Simulation summary

diamond (carbon), aluminum-vacancy pair (Al_C–V_C), charge -2, spin 1/2, about C2h symmetry, nucleus: C with 4 C at 1.52 to 1.56 Å, 1.52 Å from the atom with the most spin, mean of 4 alike | DFT-HSE06 | principal ¹³C hyperfine value (smallest in size) -2.78 MHz | principal ¹³C hyperfine value (middle in size) -7.19 MHz | principal ¹³C hyperfine value (largest in size) -8.09 MHz | core-polarization part of the isotropic ¹³C hyperfine coupling -0.88 MHz
4H-SiC (space group P63mc), B on Si's site next to Ga on Si's site, 4H polytype, charge -1, spin 1/2, on the hexagonal site of Si and the hexagonal site of Si, about C1 symmetry, nucleus: C with 1 B at 1.67 Å, 2 Si at 1.89 Å and 1 Ga at 2.15 Å, with the most spin | DFT-HSE06 | principal ¹³C hyperfine value (smallest in size) -0.65 MHz | principal ¹³C hyperfine value (middle in size) -0.93 MHz | principal ¹³C hyperfine value (largest in size) 111 MHz | core-polarization part of the isotropic ¹³C hyperfine coupling -43.1 MHz